Simulation summary

| crystal | system | method | Bader charge on Y [e] | sum of the Bader charges of the ligands [e] | displacement of the Y atom away from the surface [Å] | shortest Y–surface bond length [Å] | no. of Y-surface bonds left |
|---|---|---|---|---|---|---|---|
| YF3 (010) surface | top Y atom (originally bonded to 8 F) carrying 2 H (the surface has 2 F fewer), 1.66 nm^2 surface supercell | r2SCAN+rVV10 | 2.33 | -1.31 | -0.07 | 2.21 | 6 |